Calculated properties

Ti3Co2Pd2As4 (space group Pm), Ir substituting for Pd (10-fold site), 1 in 6 by r2SCAN -> unit cell dimension a 6.258 Å, lattice parameter b 3.774 Å, lattice parameter c 7.165 Å, mean dopant-site bond length (CN = 10) 2.715 Å, per-atom volume change ΔV/V0 -0.373 %
BiSb3Te6, (010) film, about 8 Å thick (on the ordered crystal's own axes) by PBEsol -> unit cell dimension a 12.56 Å, lattice parameter b 13.06 Å, nearest-neighbor distance averaged over all atoms 2.857 Å, z_max − z_min of the atomic positions 7.733 Å
SrYCuSeTe2 (space group Cmcm) by r2SCAN -> unit cell dimension a 4.286 Å, lattice parameter b 14.39 Å, lattice parameter c 10.80 Å, volumetric mass density 5.727 g/cm3, nearest-neighbor distance averaged over all atoms 2.730 Å, mean interatomic distance between selenium and its 2 nearest neighbouring atoms 2.543 Å
CaSc4Pd5, (110) film, about 9 Å thick (on the ordered crystal's own axes) by PBEsol -> unit cell dimension a 4.680 Å, lattice parameter b 16.60 Å, nearest-neighbor distance averaged over all atoms 2.707 Å, z_max − z_min of the atomic positions 7.630 Å
M-type GdTaO4, Bi substitutional on Ta (Bi(Ta)), 1 in 4 by PBEsol -> unit cell dimension a 7.080 Å, lattice parameter b 11.06 Å, lattice parameter c 5.119 Å, mean dopant-site bond length (CN = 4) 2.040 Å, per-atom volume change ΔV/V0 2.021 %
HP2-SiS2, Rh substitutional on Si (Rh(Si)) (site 3 of 3), 1 in 12 by HSE06 -> unit cell dimension a 7.530 Å, lattice parameter b 7.702 Å, lattice parameter c 15.13 Å, mean dopant-site bond length (CN = 4) 2.234 Å, per-atom volume change ΔV/V0 2.497 %
full-Heusler FeCo2Ga, Pd substitutional on Co (Pd(Co)), 1 in 16 by r2SCAN -> unit cell dimension a 5.706 Å, mean dopant-site bond length (CN = 8) 2.543 Å, per-atom volume change ΔV/V0 1.839 %
Cr3Ni (space group Pm-3n), Zn substitutional on Ni (Zn(Ni)), 1 in 8 by r2SCAN -> unit cell dimension a 4.470 Å, mean dopant-site bond length (CN = 12) 2.528 Å, per-atom volume change ΔV/V0 0.719 %